Computed values

Compound  Space group  System  Theory  Theoretical band gap [eV]  expt.
magnesium metastannate  Cmcm  -  EV93  2.48  MgSnO3 (phase not stated): optical gap = 3.38 eV (film, direct allowed, spray-deposited from 1:1 Mg:Sn solution, annealed at 500 C, Tauc plot)
PbZn<sub>4</sub>S<sub>2</sub>Te<sub>3</sub>  Cm  -  hybrid DFT (HSE06)  2.12  -
W<sub>2</sub>B<sub>3</sub>  Imm2  ε<sub>biax</sub> = +1% in the (100) plane  DFT-PBEsol  0.00  -
CaPdO3  P63/mmc  at 12 GPa  DD-r2SCANH  3.15  -